DFT results

formula & case & theory & remark & result \\
\hline
amorphous In-Ga-Zn oxide (In:Ga:Zn = 1:4:1) & Zn atom (bonded to 4 O; 2.98 Å from the defect) at an O vacancy (charge +2; the missing O was bonded to 3 Ga; nearest metals Ga at 2.3 Å, Ga at 2.3 Å, Ga at 2.9 Å, Zn at 3.0 Å and Ga at 3.0 Å) & HSE06 on r2SCAN geometries & such values missed their lab check; a learned potential made the glass; includes a lasting rearrangement of the glass; the sign means little, as η is near 1 & zinc-67 quadrupolar coupling C_Q -10.4 MHz \\
Ga-Zn-O in the amorphous phase (Ga:Zn at. ratio 1:5) & Zn atom (with a share of the trapped electrons; neighbours O at 1.99, 2.05 and 2.10 Å; nearest metal Zn at 2.61 Å; 1.9 Å from the defect) at an O vacancy holding one H (charge -1; as H on metal; the missing O was bonded to 4 Zn; nearest metals Zn at 1.9 Å, Zn at 2.0 Å, Zn at 2.1 Å, Zn at 2.2 Å and Zn at 3.4 Å) & DFT (r2SCAN) & such values missed their lab check; a learned potential made the glass; it may ionize in a larger cell; metals trap two of the electrons, and in HSE06 such forms are almost never as stable as charge +1 & zinc-67 quadrupolar coupling C_Q 10.9 MHz; quadrupolar asymmetry 0.78 \\
amorphous InGaZnO_x (In/Ga/Zn molar ratio 1/3/6) & Zn atom (bonded to 4 O at 1.86 to 2.21 Å), defect-free, quenched sample 7 & HSE06 on r2SCAN geometries & such values missed their lab check; a learned potential made the glass & zinc-67 quadrupolar coupling C_Q 34.1 MHz \\
amorphous In-Ga-Zn oxide (In:Ga:Zn = 2:1:2) & Zn atom (bonded to 4 O; 2.53 Å from the defect) at interstitial H (charge -1; as a hydroxyl; nearest metals Zn at 2.5 Å, In at 2.8 Å, In at 3.0 Å, In at 3.1 Å and Zn at 3.2 Å) & DFT (r2SCAN) & such values missed their lab check; a learned potential made the glass; metals trap two of the electrons, and in HSE06 such forms are almost never as stable as charge +1 & zinc-67 quadrupolar coupling C_Q -22.0 MHz; quadrupolar asymmetry 0.76 \\
melt-quenched amorphous InGaZnO$_4$ (quench rate 270 K/ps) & Zn atom (bonded to 4 O; 3.95 Å from the defect) at an O vacancy with one H 4.0 Å away (charge -1; as H on metal; the missing O was bonded to 2 In and 1 Ga; the metals nearest to the vacant site are Zn at 1.7 Å, In at 2.0 Å, In at 2.5 Å, Zn at 3.0 Å and Ga at 3.5 Å) & HSE06 on r2SCAN geometries & such values missed their lab check; a learned potential made the glass; it may ionize in a larger cell; metals trap two of the electrons, and in HSE06 such forms are almost never as stable as charge +1 & zinc-67 quadrupolar coupling C_Q 28.2 MHz \\
amorphous In-Ga-Zn oxide (In:Ga:Zn = 3:1:2) & Zn atom (bonded to 4 O; 2.92 Å from the defect) at interstitial H (charge -1; as H on metal; nearest metals In at 1.8 Å, Zn at 2.0 Å, Ga at 2.7 Å, In at 2.8 Å and Zn at 2.9 Å) & DFT (r2SCAN) & such values missed their lab check; a learned potential made the glass; usually not the lowest form at this charge; includes a lasting rearrangement of the glass; the sign means little, as η is near 1 & zinc-67 quadrupolar coupling C_Q -21.4 MHz; quadrupolar asymmetry 0.91 \\
amorphous InGaZnO_x (In/Ga/Zn molar ratio 4/1/1) & Zn atom (neighbours O at 1.95, 1.96, 1.97 and 2.00 Å; nearest metal In at 3.02 Å; 2.5 Å from the defect) at interstitial H (charge +1; as a hydroxyl; nearest metals Zn at 2.5 Å, In at 2.6 Å, In at 2.6 Å, In at 3.3 Å and Zn at 3.4 Å) & HSE06 on r2SCAN geometries & such values missed their lab check; a learned potential made the glass & zinc-67 quadrupolar coupling C_Q 14.9 MHz; quadrupolar asymmetry 0.68 \\
Ga-Zn-O in the amorphous phase (Ga:Zn at. ratio 2:1) & Zn atom (bonded to 4 O; 3.03 Å from the defect) at an O vacancy holding one H (charge +1; as H on metal; the missing O was bonded to 2 Ga and 1 Zn; nearest metals Ga at 1.9 Å, Zn at 2.0 Å, Ga at 2.5 Å, Ga at 2.5 Å and Zn at 3.5 Å) & LAK on r2SCAN geometries & such values missed their lab check; a learned potential made the glass; includes a lasting rearrangement of the glass & zinc-67 quadrupolar coupling C_Q 10.0 MHz \\
amorphous InGaZnO_x (In/Ga/Zn molar ratio 1/1/4) & Zn atom (bonded to 4 O; 2.53 Å from the defect) at interstitial H (charge -1; as a hydroxyl; nearest metals Zn at 2.3 Å, Zn at 2.5 Å, Zn at 2.5 Å, Zn at 2.6 Å and Ga at 2.9 Å) & DFT (r2SCAN) & such values missed their lab check; a learned potential made the glass; it may ionize in a larger cell; metals trap two of the electrons, and in HSE06 such forms are almost never as stable as charge +1; includes a lasting rearrangement of the glass & zinc-67 quadrupolar coupling C_Q 26.3 MHz; quadrupolar asymmetry 0.67 \\
In-Zn-O in the amorphous phase (In:Zn at. ratio 1:2) & Zn atom (bonded to 4 O; 2.73 Å from the defect) at an O vacancy (charge +2; the missing O was bonded to 2 In and 2 Zn; nearest metals In at 2.4 Å, Zn at 2.5 Å, Zn at 2.7 Å, In at 2.8 Å and Zn at 2.9 Å) & LAK on r2SCAN geometries & such values missed their lab check; a learned potential made the glass; includes a lasting rearrangement of the glass & zinc-67 quadrupolar coupling C_Q 25.4 MHz \\
In-Zn-O in the amorphous phase (In:Zn at. ratio 1:3) & Zn atom (bonded to 4 O; to 5 O without the defect; 2.10 Å from the defect) at an O vacancy (charge 0; the missing O was bonded to 1 In and 3 Zn; nearest metals In at 1.7 Å, Zn at 1.8 Å, Zn at 2.1 Å, Zn at 2.5 Å and In at 3.3 Å) & DFT (r2SCAN) & such values missed their lab check; a learned potential made the glass; it may ionize in a larger cell & zinc-67 quadrupolar coupling C_Q -19.6 MHz; quadrupolar asymmetry 0.47 \\
In-Zn-O in the amorphous phase (In:Zn at. ratio 1:1) & Zn atom (bonded to 5 O; 3.96 Å from the defect) at an O vacancy with one H 2.3 Å away (charge -1; as H on metal; the missing O was bonded to 1 In and 3 Zn; the metals nearest to the vacant site are In at 1.5 Å, Zn at 1.7 Å, Zn at 1.9 Å, Zn at 2.4 Å and Zn at 3.4 Å) & HSE06 on r2SCAN geometries & such values missed their lab check; a learned potential made the glass; it may ionize in a larger cell; metals trap two of the electrons, and in HSE06 such forms are almost never as stable as charge +1; the sign means little, as η is near 1 & zinc-67 quadrupolar coupling C_Q -20.6 MHz \\
amorphous Ga-Zn oxide (Ga:Zn = 1:2) & Zn atom (bonded to 4 O at 1.90 to 2.02 Å), defect-free, quenched sample 5 & DFT (r2SCAN) & such values missed their lab check; a learned potential made the glass & zinc-67 quadrupolar coupling C_Q -17.6 MHz; quadrupolar asymmetry 0.86 \\
amorphous In-Ga-Zn oxide (In:Ga:Zn = 1:2:1) & Zn atom (bonded to 4 O; 3.94 Å from the defect) at an O vacancy (charge +2; the missing O was bonded to 1 In, 1 Ga and 1 Zn; nearest metals Ga at 1.9 Å, Zn at 2.1 Å, In at 3.0 Å, In at 3.1 Å and In at 3.4 Å) & LAK on r2SCAN geometries & such values missed their lab check; a learned potential made the glass; the structure isn't a minimum in HSE06; includes a lasting rearrangement of the glass & zinc-67 quadrupolar coupling C_Q 25.8 MHz \\
amorphous InGaZnO_x (In/Ga/Zn molar ratio 2/1/3) & Zn atom (bonded to 4 O at 1.99 to 2.10 Å), defect-free, quenched sample 6 & DFT (r2SCAN) & such values missed their lab check; a learned potential made the glass & zinc-67 quadrupolar coupling C_Q -21.3 MHz; quadrupolar asymmetry 0.71 \\
In-Zn-O in the amorphous phase (In:Zn at. ratio 2:1) & Zn atom (bonded to 4 O; 3.67 Å from the defect) at interstitial H (charge +1; as a hydroxyl; nearest metals Zn at 2.3 Å, In at 2.6 Å, In at 2.7 Å, In at 2.7 Å and In at 2.8 Å) & DFT (r2SCAN) & such values missed their lab check; a learned potential made the glass; the structure isn't a minimum in HSE06 & zinc-67 quadrupolar coupling C_Q -23.9 MHz; quadrupolar asymmetry 0.62 \\
In-Zn-O in the amorphous phase (In:Zn at. ratio 1:5) & Zn atom (bonded to 3 O; 3.72 Å from the defect) at an O vacancy (charge 0; the missing O was bonded to 4 Zn; nearest metals Zn at 1.6 Å, Zn at 1.7 Å, Zn at 1.8 Å, Zn at 2.0 Å and Zn at 3.4 Å) & HSE06 on r2SCAN geometries & such values missed their lab check; a learned potential made the glass & zinc-67 quadrupolar coupling C_Q 52.0 MHz \\
amorphous InGaZnO_x (In/Ga/Zn molar ratio 5/1/6) & Zn atom (bonded to 4 O; 2.24 Å from the defect) at an O vacancy with one H 2.7 Å away (charge -1; as H on metal; the missing O was bonded to 1 In and 3 Zn; the metals nearest to the vacant site are Zn at 1.6 Å, Zn at 1.8 Å, In at 2.0 Å, Zn at 2.2 Å and Zn at 3.1 Å) & LAK on r2SCAN geometries & such values missed their lab check; a learned potential made the glass; it may ionize in a larger cell; metals trap two of the electrons, and in HSE06 such forms are almost never as stable as charge +1 & zinc-67 quadrupolar coupling C_Q -28.8 MHz \\
amorphous In-Ga-Zn oxide (In:Ga:Zn = 1:1:2) & Zn atom (with a share of the trapped electrons; neighbours O at 1.96, 2.03 and 2.06 Å; nearest metal Zn at 2.50 Å; 1.63 Å from the defect) at an O vacancy (charge 0; the missing O was bonded to 1 In and 2 Zn; nearest metals Zn at 1.6 Å, Zn at 1.6 Å, In at 2.1 Å, Zn at 2.8 Å and In at 3.0 Å) & LAK on r2SCAN geometries & such values missed their lab check; a learned potential made the glass & zinc-67 quadrupolar coupling C_Q 18.8 MHz; quadrupolar asymmetry 0.49 \\
Ga-Zn-O in the amorphous phase (Ga:Zn at. ratio 1:1) & Zn atom (bonded to 4 O at 1.89 to 2.05 Å) (the lower in coupling of 2 such), defect-free, quenched sample 3 & HSE06 on r2SCAN geometries & such values missed their lab check; a learned potential made the glass & zinc-67 quadrupolar coupling C_Q -24.1 MHz \\